Simulation summary

Task: estimate the optB88-vdW//rev-vdW-DF2 result for the reaction MoO2(acac)2* + H* → MoO2(acac)* + Hacac* on Mo(321) (Hacac: acetylacetone (enol), acac: acetylacetonate) (remark: this method puts whole depositions too far uphill).
Answer: reaction energy for separately adsorbed reactants and products -0.48 eV

Q: What does rev-vdW-DF2//r²SCAN+rVV10 give for the reaction Ru(EtCp)2 → Ru(EtCp)* + EtCp* (dissociative adsorption) on bare Ru(0001) (1.01 nm² cell) (remark: not checked against measurements)?
A: The reaction energy relative to the separated reactants is -3.22 eV and the energy change from the separated reactants to the product, at the best site located is -3.42 eV.

Q: What does optB88-vdW//rev-vdW-DF2 give for the elementary step Rh(CH2CHCHCH2)* + O* → Rh(CH2CHCHCH)* + OH* on Rh(100) (remark: this method puts whole depositions too far uphill)?
A: The reaction energy for separately adsorbed reactants and products is -0.01 eV.

Q: What does rev-vdW-DF2 give for breakdown of CCH2CHCCCHCHC already adsorbed on iridium (100) into CH2CHCCCHCHC* and adsorbed C (remark: not checked against measurements)?
A: The reaction energy for separately adsorbed reactants and products is -0.33 eV.

Task: estimate the RPBE//rev-vdW-DF2 result for the surface reaction CHCHC(C)CHCH* → CHCHCCHCH* + C* on HfSi(210) terminated by silicon (axes b < c < a) (remark: not checked against measurements; the surface itself rearranges).
Answer: reaction energy for separately adsorbed reactants and products 0.37 eV

Task: estimate the RPBE//rev-vdW-DF2 result for surface decomposition of CH3CH(CH2)NC(CH3)NC(CH3)CH3* to CH3C(CH3)NC(CH3)NCH(CH2)CH2* + H* on the Al termination of NiAl(100) (remark: not checked against measurements).
Answer: reaction energy for separately adsorbed reactants and products -0.39 eV

Task: estimate the rev-vdW-DF2 result for surface decomposition of CH3Cl* to CH3* + Cl* on the Si termination of Mo5Si3(110) (remark: not checked against measurements).
Answer: reaction energy for separately adsorbed reactants and products -1.92 eV